Computed values

At the r²SCAN+rVV10 level, one H2 molecule in amorphous LaAlO3 (at one cell's lowest site, centred 2.58 Å from the nearest atom of the undisturbed glass, closest contact H to O 2.27 Å, at rest) (remark: a learned potential made the glass) shows a guest harm. vib. freq. (highest, glass fixed) of 4150 1/cm, a 2nd highest guest harmonic frequency in the frozen-host approximation of 800 1/cm, a rigid-host harmonic frequency ω of guest mode 3 (in descending order of frequency) of 550 1/cm, a 4th highest harmonic normal-mode frequency of the gas species with the glass network fixed of 460 1/cm, a 5th highest harmonic normal-mode frequency of the gas species with the glass network fixed of 400 1/cm and a 6th highest harmonic normal-mode frequency of the gas species with the glass network fixed of 350 1/cm.
According to LAK on r²SCAN geometries, SiGe:Be (F-43m, [Be] = 1.5×10²¹ cm⁻³, 6.25% of the Si sublattice) (chemically ordered alloy, periodic neutral impurities, r2SCAN lattice of the undoped host, spin-orbit coupling neglected) (remark: the same calculation in HSE06 missed its lab check) has a hole Drude effective mass of 0.411 mₑ and an unscreened plasma frequency of 3.13 eV.